Mo1 N2 V1 (No. 25) by LDA -> density of states within about 0.4 eV of the Fermi level 0.460 states/eV per atom
Ca3InO (Pm-3m), Na substituting for Ca, 4.17% Na by TASK -> density of states within about 0.4 eV of the Fermi level 0.479 states/eV per atom
Sc3Hf2ZrN6 (C2/m), neutral N vacancy (site 2 of 2), 36-atom cell by HSE06 -> density of states within about 0.4 eV of the Fermi level 0.191 states/eV per atom
ordered Zr₀.₅Ti₀.₅NbN₂ (No. 156) by WC -> density of states within about 0.4 eV of the Fermi level 0.337 states/eV per atom
TiCo6Al5 (Cmmm) by r²SCAN -> density of states within about 0.4 eV of the Fermi level 0.591 states/eV per atom
Ge2 Ru2 Sc1 (No. 139), Ga substituting for Ge, doped with 25% gallium by OFR2 -> density of states within about 0.4 eV of the Fermi level 0.551 states/eV per atom
1T-tantalum disulfide by rev-vdW-DF2 -> density of states within about 0.4 eV of the Fermi level 0.455 states/eV per atom
Ca3 Ir1 Sn3 (No. 2) by HSEsol -> density of states within about 0.4 eV of the Fermi level 0.339 states/eV per atom
ordered Hf₀.₅Zr₀.₅NbSi (No. 107), Bi substituting for Si (next to 4 Hf, 4 Nb and 1 Zr), 1 out of 10 by HISS -> density of states within about 0.4 eV of the Fermi level 0.328 states/eV per atom
C3 Cr2 Y2 (No. 12), N substituting for C (3-fold site), 1 out of 12 by r²SCAN -> density of states within about 0.4 eV of the Fermi level 0.578 states/eV per atom
Ti13Nb3 (Amm2), Hf substituting for Ti (site 1 of 7), 1 in 26 by r2SCAN+SOC -> density of states within about 0.4 eV of the Fermi level 1.296 states/eV per atom
Al1 Pd2 Pt1 (No. 69) by GGA-PBEsol -> density of states within about 0.4 eV of the Fermi level 0.586 states/eV per atom
tungsten diboride (WB₂) (No. 166), neutral interstitial B, supercell of 36 atoms by r²SCAN -> density of states within about 0.4 eV of the Fermi level 0.243 states/eV per atom
V (Im-3m) by BLYP -> density of states within about 0.4 eV of the Fermi level 1.779 states/eV per atom
TiTaAl4 (I-4m2), neutral Al vacancy (next to 8 Al and 4 Ta), 24-atom cell by r²SCAN -> density of states within about 0.4 eV of the Fermi level 0.445 states/eV per atom
TiPd6In (P4/mmm) by MS1 -> density of states within about 0.4 eV of the Fermi level 0.519 states/eV per atom
Zr6FeCo5 (Cmmm) by r2SCAN+rVV10 -> density of states within about 0.4 eV of the Fermi level 0.542 states/eV per atom, spin polarisation near the Fermi level 49.56 %, largest spin moment on one atom 1.488 μB
C1 Sb1 Ti2 (No. 166), N substituting for C, 1 out of 7 by GGA-PBEsol -> density of states within about 0.4 eV of the Fermi level 0.809 states/eV per atom
Ir1 La2 Pt3 Sn4 (No. 21), neutral vacancy on the La sublattice, supercell of 30 atoms by GGA-PBEsol -> density of states within about 0.4 eV of the Fermi level 0.565 states/eV per atom
Pd2 Ti1 Zn3 (No. 99), Ag substituting for Zn (next to 5 Pd, 1 Ti and 8 Zn), 1 out of 12 by BLYP -> density of states within about 0.4 eV of the Fermi level 0.573 states/eV per atom, spin polarisation near the Fermi level 4.46 %, net spin moment of the cell 2.114 μB, largest spin moment on one atom 0.430 μB
Ca3MgPd8 (R3m), Hf substituting for Ca (next to 3 Ca, 1 Mg and 12 Pd), 1 in 12 by HISS -> density of states within about 0.4 eV of the Fermi level 0.359 states/eV per atom
Ga1 Rh6 Sc5 (No. 71) by HSE06 -> density of states within about 0.4 eV of the Fermi level 0.214 states/eV per atom
In2 Nb3 Rh4 V1 (No. 38) by vdW-DF-cx (remark: doubtful: the average over energy may be far from the value at the Fermi level itself, and can even change the other way) -> density of states within about 0.4 eV of the Fermi level 0.848 states/eV per atom
Fe7 Mn1 Ni3 Pt3 (No. 99) by HSE06 -> density of states within about 0.4 eV of the Fermi level 0.408 states/eV per atom, spin polarisation near the Fermi level -45.39 %, largest spin moment on one atom 3.935 μB
In6 Pd6 Sr1 (No. 12) by GGA-PBEsol -> density of states within about 0.4 eV of the Fermi level 0.477 states/eV per atom
Ga2Al2AsSb3 (P3m1), neutral Sb vacancy (next to 1 Al and 3 Ga), 32-atom cell by HSE06 -> density of states within about 0.4 eV of the Fermi level 0.076 states/eV per atom
Ba1 Ge1 Pt1 (No. 198) by WC -> density of states within about 0.4 eV of the Fermi level 0.300 states/eV per atom
uranium dioxide (UO₂) (No. 225), neutral vacancy on the O sublattice, supercell of 24 atoms by r²SCAN (remark: doubtful) -> density of states within about 0.4 eV of the Fermi level 1.575 states/eV per atom, spin polarisation near the Fermi level 91.77 %
beta-molybdenum digermanide, Nb substituting for Mo, 1 out of 9 by r2SCAN+rVV10 -> density of states within about 0.4 eV of the Fermi level 0.249 states/eV per atom
Mg4 Sr1 Y3 (No. 123), Li substituting for Mg, 1 out of 16 by WC -> density of states within about 0.4 eV of the Fermi level 1.039 states/eV per atom
In1 Sc1 (No. 123) by r²SCAN -> density of states within about 0.4 eV of the Fermi level 0.794 states/eV per atom
C1 Ge3 Sn2 (No. 8), Ga substituting for Ge (next to 1 Ge and 3 Sn), 1 out of 18 by r²SCAN -> density of states within about 0.4 eV of the Fermi level 0.089 states/eV per atom